DFT results

Within rev-vdW-DF2, the reaction Ru(acac)2(CO)2* → Ru(acac)(CO)2* + acac* on Ru(0001) precovered with 1.3 acac per nm² (1.59 nm² cell, acac: acetylacetonate) (remark: the barrier may be too high, as the path starts above the reactants' lowest state; the saddle is mainly another motion than the bond's breaking) is found to have a length of the breaking Ru-O bond in the transition state of 2.20 Å, an absolute value of the transition-state imaginary frequency, frozen slab of 98 cm-1, a q_Bader(ads) at the TS of -1.45 e and a ZPE correction to the forward barrier of -0.05 eV.